Calculated properties

When B(Si)-V(Si) in Si (charge 0, spin 1/2, about Cs symmetry, nucleus: Si with 3 Si at 2.37 to 2.47 Å, 3.7 Å from the atom with the most spin, mean of 2 alike) is calculated with HSE06 (remark: the isotropic part lacks core polarization), the ²⁹Si principal hyperfine coupling constant (smallest in magnitude) is -42.2 MHz, the median-magnitude eigenvalue of A(²⁹Si) is -44.1 MHz and the largest-magnitude principal value of the ²⁹Si hyperfine tensor is -52.1 MHz.